Calculated properties

| Crystal | Case | Functional | Remark | Result |
|---|---|---|---|---|
| amorphous SiO$_{2}$ with 4.1 OH groups/nm² | surface O atom (bonded to H and Si, and to Hf of the adsorbate; 0.3 Å below the adsorbate-free surface's top heavy atom) beside the adsorbed product of the step (O)2HfCl2* + H2O → (O)2HfCl(OH)* + HCl (earlier: HfCl4 binds at O-H and loses Cl as HCl, then the grafted group loses Cl as HCl to another O-H), surface coverage 0.69 nm⁻² | PBEsol ΔSCF on r2SCAN+rVV10 geometries | its lab check passed, but had no case like this; one small patch, and a learned potential made the glass; the surface is metastable, as it has a lower form; the product may have lower forms | BE(O 1s) relative to E$_{vac}$ of the surface prior to adsorption (single-line experimental calibration) 539.72 eV; ΔBE(O 1s) vs. the substrate peak 1.56 eV |
| bare monoclinic HfO2(001) | O atom (bonded to H and C, and to 2 Hf of the surface; donating an H bond to O) of intact adsorbed EtOH, coverage 0.95 per nm² | PBEsol ΔSCF on r2SCAN+rVV10 geometries | its lab check passed, but had no case like this; the surface is metastable, as it has a lower form; at best metastable, as a reacted form is lower | BE(O 1s) relative to E$_{vac}$ of the surface prior to adsorption (single-line experimental calibration) 539.36 eV; ΔBE(O 1s) vs. the substrate peak 3.18 eV |
| amorphous InGaZnO$_{4}$ with 6.9 OH groups/nm² | O atom (in CH3O; bonded to C, and to Ga of the surface; accepting an H bond from O) of reacted MeOH (split into CH3O (on Ga) and H (on O)), surface coverage 0.86 nm⁻² | r2SCAN ΔSCF on r2SCAN+rVV10 geometries | its lab check passed, but had no case like this; one small patch, and a learned potential made the glass; the surface is metastable, as it has a lower form; other products may be lower | BE(O 1s) relative to E$_{vac}$ of the surface prior to adsorption (single-line experimental calibration) 535.98 eV; ΔBE(O 1s) vs. the substrate peak 1.43 eV; O 1s initial-state shift vs. the substrate line 0.01 eV; final-state contribution to the O 1s core-level shift relative to the substrate peak 1.42 eV |
| hydroxylated (0001) surface of α-Al$_{2}$O$_{3}$ with a bridging OH density of 15.3 nm⁻² | surface O atom (bonded to H and 2 Al, and to Ga of the adsorbate; donating 2 H bonds to O; 0.1 Å above the adsorbate-free surface's top heavy atom) beside intact adsorbed GaMe3, surface coverage 0.73 nm⁻² | HSE06 ΔSCF on r2SCAN+rVV10 geometries | its lab check passed, but had no case like this | BE(O 1s) relative to E$_{vac}$ of the surface prior to adsorption (single-line experimental calibration) 535.98 eV; ΔBE(O 1s) vs. the substrate peak 1.82 eV |